Simulation summary

compound & symmetry & case & functional & remark & solution energy without ZPE correction [eV] & solution energy E_sol including zero-point energy [eV] \\
\hline
tetragonal titanium trialuminide & I4/mmm, #139 & fluorine trapped by the titanium vacancy, fluorine absorbed from gaseous F₂ at a site bordered by 3 Al, counting the cost of creating the vacancy by moving one Ti to its elemental phase & r2SCAN & not checked against measurements & -0.32 & -0.31 \\